Calculated properties

| crystal | space group | system | functional | result |
|---|---|---|---|---|
| tetragonal LaSiBi2 | P4/mmm | at the lattice parameters of LaGeBi2 | PET-OMat-S (machine-learned potential) | elastic tensor component C44 16.39 GPa; VRH Poisson's ratio 0.369; aggregate compressional wave velocity VP 2.847 km s⁻¹; transverse elastic wave velocity in the polycrystal 1.298 km s⁻¹; Debye temperature from elastic constants 142.4 K |
| LaLuO3 | Imma | - | DFT-PBEsol | CBM effective mass 0.77 m₀ |